Computed values

r2SCAN gives triclinic Cu4ZnPb (P-1) a density of 9.828 g/cm³, a mean distance to the nearest neighbour of 2.549 Å, a lattice constant a of 3.434 Å, a lattice constant b of 4.564 Å, a lattice constant c of 6.480 Å and a mean distance from the Pb site to its 12 nearest neighbours of 2.944 Å.
PBEsol gives tetragonal Mn2FeCoC4 (I-4) a density of 5.976 g/cm³, a mean distance to the nearest neighbour of 1.825 Å, a lattice constant a of 4.232 Å, a lattice constant c of 8.461 Å and a mean distance from the C site to its 4 nearest neighbours of 1.832 Å.
r2SCAN+D3(BJ) predicts that triclinic C12H10Cl2ZnN2O4 (P-1) has a density of 1.992 g/cm³, a mean distance to the nearest neighbour of 1.252 Å, a lattice constant a of 3.554 Å, a lattice constant b of 6.549 Å, a lattice constant c of 14.03 Å and a mean distance from the Zn site to its 6 nearest neighbours of 2.368 Å.
HSE06 predicts that hexagonal NaNbTe2 (P-6m2) has a density of 6.114 g/cm³, a mean distance to the nearest neighbour of 2.897 Å, a lattice constant a of 3.766 Å, a lattice constant c of 8.205 Å and a mean distance from the Te site to its 3 nearest neighbours of 2.796 Å.
PBEsol predicts that rocksalt rubidium fluoride (Fm-3m) (-2% uniaxial strain along [110]) has a density of 3.965 g/cm³, a mean distance to the nearest neighbour of 2.791 Å, a shortest distance from F to its first shell of neighbours of 2.791 Å, a longest distance from F to its first shell of neighbours of 2.809 Å and a mean transverse strain of 0.649 %. As measured, unstrained RbF (NaCl structure, Fm-3m) has a density of 3.844 g/cm³ (298 K, X-ray density, X-ray diffraction).
PBEsol predicts that tetragonal ZrCrAl6 (P4/mmm) has a density of 4.031 g/cm³, a mean distance to the nearest neighbour of 2.726 Å, a lattice constant a of 3.855 Å, a lattice constant c of 8.458 Å and a mean distance from the Zr site to its 12 nearest neighbours of 2.883 Å.
rVV10 gives IrTeBr (R3m) a density of 8.322 g/cm³, a mean distance to the nearest neighbour of 2.659 Å, a lattice constant a of 3.865 Å, a lattice constant c of 18.49 Å and a mean distance from the Ir site to its 6 nearest neighbours of 2.679 Å.
r2SCAN gives rhombohedral ZrSi7C3Ge5 (R3m) a density of 4.014 g/cm³, a mean distance to the nearest neighbour of 2.137 Å, a lattice constant a of 3.667 Å, a lattice constant c of 73.22 Å and a mean distance from the Zr site to its 3 nearest neighbours of 2.199 Å.
PBEsol gives Mg2Cd2ZnSe5 (Cm) a density of 4.655 g/cm³, a mean distance to the nearest neighbour of 2.533 Å, a lattice constant a of 13.90 Å, a lattice constant b of 4.194 Å, a lattice constant c of 10.30 Å and a β of the conventional cell of 119.3 °.
r2SCAN predicts that La3Fe2Ge2 (Immm) has a density of 6.848 g/cm³, a mean distance to the nearest neighbour of 2.588 Å, a lattice constant a of 4.256 Å, a lattice constant b of 4.510 Å, a lattice constant c of 17.02 Å and a mean distance from the Fe site to its 3 nearest neighbours of 2.295 Å.
PBEsol predicts that tetragonal MnRu2PdCo2 (P4mm) (remark: not the ground state) has a density of 10.87 g/cm³, a mean distance to the nearest neighbour of 2.512 Å, a lattice constant a of 2.605 Å, a lattice constant c of 10.84 Å and a mean distance from the Ru site to its first shell of neighbours of 2.635 Å.
rVV10 predicts that triclinic C6H6Br2As2O (P-1) has a density of 2.671 g/cm³, a mean distance to the nearest neighbour of 1.423 Å, a lattice constant b of 8.701 Å, a lattice constant c of 8.886 Å and a mean distance from the As site to its 2 nearest neighbours of 1.743 Å.
r2SCAN+rVV10 gives rhombohedral InB4N2P3 (R3m) a density of 4.144 g/cm³, a mean distance to the nearest neighbour of 1.814 Å, a lattice constant a of 2.899 Å, a lattice constant c of 46.08 Å and a mean distance from the In site to its first shell of neighbours of 2.250 Å.
r2SCAN predicts that tetragonal CaZn2As2 (P4/nmm) has a density of 5.214 g/cm³, a mean distance to the nearest neighbour of 2.648 Å, a lattice constant a of 4.716 Å, a lattice constant c of 9.185 Å and a mean distance from the Zn site to its first shell of neighbours of 2.574 Å. Measurements on CaZn2As2 (CaAl2Si2 type, P-3m1) find a density of 5.06 g/cm³ (X-ray density, X-ray diffraction).
PBEsol gives Fe5Pb (P4/mmm) (spins alternating (110) planes) a density of 10.24 g/cm³ and a mean distance to the nearest neighbour of 2.469 Å.
r2SCAN+D3(BJ) gives hexagonal V3Se4Te2 (P-6m2) a density of 5.886 g/cm³, a mean distance to the nearest neighbour of 2.565 Å, a lattice constant a of 3.415 Å, a lattice constant c of 20.22 Å and a mean distance from the V site to its 6 nearest neighbours of 2.565 Å.
r2SCAN gives orthorhombic RbScGaF7 (Immm) a density of 4.111 g/cm³, a mean distance to the nearest neighbour of 2.060 Å, a lattice constant a of 6.357 Å, a lattice constant b of 7.904 Å and a lattice constant c of 10.71 Å.
r2SCAN gives Au2In2Bi (P-3m1) a density of 10.99 g/cm³, a mean distance to the nearest neighbour of 2.834 Å, a lattice constant a of 4.584 Å, a lattice constant c of 6.913 Å and a mean distance from the Bi site to its 6 nearest neighbours of 3.096 Å.
PBEsol predicts that Ge4Sn2SeTe5 (P3m1) has a density of 6.383 g/cm³, a mean distance to the nearest neighbour of 2.884 Å, a lattice constant a of 4.212 Å, a lattice constant c of 21.08 Å and a mean distance from the Ge site to its 6 nearest neighbours of 2.963 Å.
r2SCAN gives orthorhombic InYO2 (Pmmm) a density of 6.740 g/cm³, a mean distance to the nearest neighbour of 2.438 Å, a lattice constant a of 2.988 Å, a lattice constant b of 3.021 Å, a lattice constant c of 6.434 Å and a mean distance from the O site to its 7 nearest neighbours of 2.456 Å.
r2SCAN predicts that Hg3S2Te (Cc) (Cc order) has a density of 7.566 g/cm³, a mean distance to the nearest neighbour of 2.610 Å, a lattice constant a of 7.517 Å, a lattice constant b of 13.07 Å, a lattice constant c of 7.513 Å and a β of the conventional cell of 109.3 °.
r2SCAN predicts that tetragonal RuCu4Ag4 (I4/mmm) has a density of 10.04 g/cm³, a mean distance to the nearest neighbour of 2.607 Å, a lattice constant a of 8.043 Å, a lattice constant c of 4.024 Å and a mean distance from the Ru site to its 12 nearest neighbours of 2.780 Å.
r2SCAN predicts that AuZn5Ga4 (R-3m) has a density of 8.280 g/cm³, a mean distance to the nearest neighbour of 2.680 Å, a lattice constant a of 3.019 Å, a lattice constant c of 61.17 Å and a mean distance from the Au site to its 12 nearest neighbours of 2.856 Å.
r2SCAN predicts that cubic VCd3 (Pm-3m) (-1.5% uniaxial strain along [110]) (remark: not the ground state) has a density of 8.199 g/cm³, a mean distance to the nearest neighbour of 2.988 Å, a shortest distance from V to its first shell of neighbours of 2.988 Å, a longest distance from V to its first shell of neighbours of 3.040 Å and a mean transverse strain of 0.527 %.